DFT results

CdMg2S2Se in Imm2
functional: DFT (PBEsol)
elastic Debye temperature: 255.3 K

Cs2SeF2Br2Cl2 in Fmmm
functional: r²SCAN+D3(BJ)-ATM
volume: 29.9 Å³ per atom